DFT results

Task: estimate the rev-vdW-DF2 result for the reaction IrH(CO)* → IrH* + CO* on Ir(111).
Answer: Ir-C distance in the transition state (breaking bond) 2.51 Å, magnitude of the transition state's imaginary frequency (rigid slab) 80 cm-1, net Bader charge on the adsorbate in the transition state -0.21 e and zero-point correction to the forward barrier -0.02 eV